DD-PBE0 on HSE06 geometries run on wurtzite AlN in P63mc, Mo on Al's site, charge -1, spin 2, about C1 symmetry, nucleus: N with 3 Al at 1.82 to 1.84 Å and 1 Mo at 2.18 Å, 2.18 Å from the atom with the most spin (remark: the sign means little, as η is near 1) finished: quadrupole coupling eQVzz/h of ¹⁴N = 0.32 MHz
r2SCAN on HSE06 geometries run on BN in F-43m, Be_B–H_i, charge -1, spin 1/2, about C3v symmetry, nucleus: N with 4 B at 1.55 to 1.57 Å, 3.19 Å from the atom with the most spin, mean of 3 alike (remark: this charge is never the stable one) finished: quadrupole coupling eQVzz/h of ¹⁴N = -0.29 MHz, net spin on the atom (in its Voronoi cell) = 0.008 electrons
r2SCAN on HSE06 geometries run on wurtzite GaN, Mg_Ga–P_N, charge 0, spin 1/2, about C3v symmetry, nucleus: N with 4 Ga at 1.95 to 1.96 Å, 3.26 Å from the atom with the most spin, mean of 3 alike finished: quadrupole coupling eQVzz/h of ¹⁴N = 0.37 MHz, net spin on the atom (in its Voronoi cell) = 0.050 electrons